Calculated properties

reaction Ir(C2H4)2(Cp)* → Ir(cyclo[CCHCHCHCH])(C2H4)2* + H* on Ir(211) precovered with 7.7 O per nm², A = 1.82 nm² / r2SCAN+rVV10//rev-vdW-DF2 (remark: the same calculation in rev-vdW-DF2 missed its lab check on clean surfaces' barriers; it binds differently on the clean surface) / ΔEa,app (covered − clean), with gas-phase reference states: 2.95 eV
the reaction Co(iPr-amd)2* → Co(CH3CH(CH3)NC(CH3)NC(CH3)CH3)(iPr-amd)* + H* on Co/Si-terminated CoSi(100) precovered with 14.1 Si per nm², 1.56 nm² cell, iPr-amd: N,N'-diisopropylacetamidinate / rev-vdW-DF2 (remark: this method missed its lab check on clean surfaces' barriers; the surface itself rearranges; DFT didn't follow the whole path; it binds differently on the clean surface) / ΔEa,app (covered − clean), with gas-phase reference states: 2.63 eV